First-principles data

| Formula | Symmetry | Theory | Remark | ΔE vs. anatase [meV per atom] |
|---|---|---|---|---|
| rutile TiO2 | P4_2/mnm, #136 | PBEsol | - | 19.85 |
| ceria (CeO2) | - | PBEsol | doubtful: it includes the strain energy of another functional's geometry | -204.4 |
| fluorite-type SiO2 | - | MACE-MPA-0 (machine-learned potential) | - | 893.3 |